Simulation summary

Y4MgRu2Ag (R-3m); DFT (r2SCAN); absorptive part of the interband relative permittivity at 3 eV: 11; absorptive part of the interband relative permittivity at 5 eV: 7.0
ZrPdZn (P6₃/mmc); DFT (r2SCAN); absorptive part of the interband relative permittivity at 3 eV: 12; absorptive part of the interband relative permittivity at 5 eV: 8.4
Pd₃Cu₂As (Cmmm); DFT (r2SCAN); absorptive part of the interband relative permittivity at 0.5 eV: 80; absorptive part of the interband relative permittivity at 0.75 eV: 70; absorptive part of the interband relative permittivity at 1 eV: 46; absorptive part of the interband relative permittivity at 1.25 eV: 33; absorptive part of the interband relative permittivity at 1.5 eV: 27; absorptive part of the interband relative permittivity at 2 eV: 19
Mg₂Pt₆B (P4/mmm); DFT (r2SCAN); absorptive part of the interband relative permittivity at 3 eV: 9.3; absorptive part of the interband relative permittivity at 5 eV: 5.4